Computed values

Sr3Rh8B6 [Fmmm, No. 69], mobile holes (h⁺)
functional: r2SCAN with spin–orbit coupling
remark: The undoped crystal's own electrons and holes change the coefficient by 10 μV/K or more up to 10²¹ per cm³ at 300 K, up to 10²¹ at 600 K and up to 10²¹ at 900 K, and the second set's often at heavier doping and lower temperature too. Those values, of which some even have their sign reversed, hang on the overlap, and on giving electrons and holes the same relaxation time. r2SCAN can close a real gap. HSE06 gives these bands no gap
Seebeck coefficient α for a doping density of 1e+18/cm³ at 600 K: 2 μV/K
Seebeck coefficient α for a doping density of 1e+19/cm³ at 600 K: 2 μV/K
Seebeck coefficient α for a doping density of 1e+20/cm³ at 600 K: 2 μV/K
Seebeck coefficient α for a doping density of 1e+21/cm³ at 600 K: -3 μV/K

KNaSO4 [P-3m1, No. 164], mobile holes (h⁺)
functional: r2SCAN with spin–orbit coupling
remark: The holes are so heavy that they may hop rather than move in bands, which the calculation assumes
Seebeck coefficient α for a doping density of 1e+18/cm³ at 600 K: 867 μV/K
Seebeck coefficient α for a doping density of 1e+19/cm³ at 600 K: 669 μV/K
Seebeck coefficient α for a doping density of 1e+20/cm³ at 600 K: 471 μV/K
Seebeck coefficient α for a doping density of 1e+21/cm³ at 600 K: 272 μV/K

SmCuPb [P63mc, No. 186], n-type conduction
functional: r2SCAN with spin–orbit coupling
remark: The undoped crystal's own electrons and holes change the coefficient by 10 μV/K or more up to 10²¹ per cm³ at 300 K, up to 10²¹ at 600 K and up to 10²¹ at 900 K, and the second set's often at heavier doping and lower temperature too. Those values hang on the overlap, and on giving electrons and holes the same relaxation time. r2SCAN can close a real gap. In the DFT code and without spin-orbit coupling, HSE06 gives these bands no gap
Seebeck coefficient α for a doping density of 1e+18/cm³ at 600 K: -31 μV/K
Seebeck coefficient α for a doping density of 1e+19/cm³ at 600 K: -32 μV/K
Seebeck coefficient α for a doping density of 1e+20/cm³ at 600 K: -34 μV/K
Seebeck coefficient α for a doping density of 1e+21/cm³ at 600 K: -39 μV/K

ordered In0.5Ga0.5N [I-42d, No. 122], mobile holes (h⁺)
functional: HSE06 with spin–orbit coupling
Seebeck coefficient α for a doping density of 1e+18/cm³ at 600 K: 707 μV/K
Seebeck coefficient α for a doping density of 1e+19/cm³ at 600 K: 509 μV/K
Seebeck coefficient α for a doping density of 1e+20/cm³ at 600 K: 314 μV/K
Seebeck coefficient α for a doping density of 1e+21/cm³ at 600 K: 139 μV/K

ordered Sr0.5Ca1.5Sn [Pmc21, No. 26], n-type conduction
functional: r2SCAN with spin–orbit coupling
remark: The undoped crystal's own electrons and holes change the coefficient by 10 μV/K or more up to 10¹⁸ per cm³ at 600 K and up to 10¹⁹ at 900 K, and the second set's often at heavier doping and lower temperature too. Those values hang on the gap, and on giving electrons and holes the same relaxation time. r2SCAN usually makes a gap too narrow. HSE06 gives these bands a gap of 0.57 eV
Seebeck coefficient α for a doping density of 1e+18/cm³ at 600 K: -440 μV/K
Seebeck coefficient α for a doping density of 1e+19/cm³ at 600 K: -337 μV/K
Seebeck coefficient α for a doping density of 1e+20/cm³ at 600 K: -186 μV/K
Seebeck coefficient α for a doping density of 1e+21/cm³ at 600 K: -84 μV/K

K2PdP2 [Cmcm], holes
functional: HSE06 with spin–orbit coupling
Seebeck coefficient α for a doping density of 1e+18/cm³ at 600 K: 739 μV/K
Seebeck coefficient α for a doping density of 1e+19/cm³ at 600 K: 540 μV/K
Seebeck coefficient α for a doping density of 1e+20/cm³ at 600 K: 342 μV/K
Seebeck coefficient α for a doping density of 1e+21/cm³ at 600 K: 146 μV/K

YPSe4 [P-1, No. 2], n-type conduction
functional: HSE06 with spin–orbit coupling
Seebeck coefficient α for a doping density of 1e+18/cm³ at 600 K: -615 μV/K
Seebeck coefficient α for a doping density of 1e+19/cm³ at 600 K: -417 μV/K
Seebeck coefficient α for a doping density of 1e+20/cm³ at 600 K: -225 μV/K
Seebeck coefficient α for a doping density of 1e+21/cm³ at 600 K: -74 μV/K

InAl2P3 [Cc], holes
functional: HSE06 with spin–orbit coupling
Seebeck coefficient α for a doping density of 1e+18/cm³ at 600 K: 663 μV/K
Seebeck coefficient α for a doping density of 1e+19/cm³ at 600 K: 466 μV/K
Seebeck coefficient α for a doping density of 1e+20/cm³ at 600 K: 274 μV/K
Seebeck coefficient α for a doping density of 1e+21/cm³ at 600 K: 109 μV/K

CaB4O6F2 [P-1, No. 2], n-type conduction
functional: HSE06 with spin–orbit coupling
Seebeck coefficient α for a doping density of 1e+18/cm³ at 600 K: -530 μV/K
Seebeck coefficient α for a doping density of 1e+19/cm³ at 600 K: -334 μV/K
Seebeck coefficient α for a doping density of 1e+20/cm³ at 600 K: -152 μV/K

UO2(SeO3) [P21/m, No. 11], mobile holes (h⁺)
functional: r2SCAN with spin–orbit coupling
Seebeck coefficient α for a doping density of 1e+18/cm³ at 600 K: 736 μV/K
Seebeck coefficient α for a doping density of 1e+19/cm³ at 600 K: 537 μV/K
Seebeck coefficient α for a doping density of 1e+20/cm³ at 600 K: 340 μV/K
Seebeck coefficient α for a doping density of 1e+21/cm³ at 600 K: 152 μV/K

La2YScS6 [P21/c], electrons
functional: r2SCAN with spin–orbit coupling
Seebeck coefficient α for a doping density of 1e+18/cm³ at 600 K: -708 μV/K
Seebeck coefficient α for a doping density of 1e+19/cm³ at 600 K: -510 μV/K
Seebeck coefficient α for a doping density of 1e+20/cm³ at 600 K: -318 μV/K
Seebeck coefficient α for a doping density of 1e+21/cm³ at 600 K: -154 μV/K

rock-salt RbCl [Fm-3m], holes
functional: HSE06 with spin–orbit coupling
Seebeck coefficient α for a doping density of 1e+18/cm³ at 600 K: 856 μV/K
Seebeck coefficient α for a doping density of 1e+19/cm³ at 600 K: 658 μV/K
Seebeck coefficient α for a doping density of 1e+20/cm³ at 600 K: 460 μV/K
Seebeck coefficient α for a doping density of 1e+21/cm³ at 600 K: 268 μV/K

Ba4Si2Te5Se3 [P1, No. 1], n-type conduction
functional: HSE06 with spin–orbit coupling
Seebeck coefficient α for a doping density of 1e+18/cm³ at 600 K: -610 μV/K
Seebeck coefficient α for a doping density of 1e+19/cm³ at 600 K: -412 μV/K
Seebeck coefficient α for a doping density of 1e+20/cm³ at 600 K: -219 μV/K
Seebeck coefficient α for a doping density of 1e+21/cm³ at 600 K: -63 μV/K

HfB2O5 [P21/c, No. 14], mobile holes (h⁺)
functional: HSE06 with spin–orbit coupling
Seebeck coefficient α for a doping density of 1e+18/cm³ at 600 K: 814 μV/K
Seebeck coefficient α for a doping density of 1e+19/cm³ at 600 K: 616 μV/K
Seebeck coefficient α for a doping density of 1e+20/cm³ at 600 K: 418 μV/K
Seebeck coefficient α for a doping density of 1e+21/cm³ at 600 K: 223 μV/K

RbH2PO4·H2O [P21/c], electrons
functional: r2SCAN with spin–orbit coupling
Seebeck coefficient α for a doping density of 1e+18/cm³ at 600 K: -495 μV/K
Seebeck coefficient α for a doping density of 1e+19/cm³ at 600 K: -300 μV/K
Seebeck coefficient α for a doping density of 1e+20/cm³ at 600 K: -125 μV/K

α-AlO(OH), n-type conduction
functional: r2SCAN with spin–orbit coupling
Seebeck coefficient α for a doping density of 1e+18/cm³ at 600 K: -469 μV/K
Seebeck coefficient α for a doping density of 1e+19/cm³ at 600 K: -274 μV/K
Seebeck coefficient α for a doping density of 1e+20/cm³ at 600 K: -106 μV/K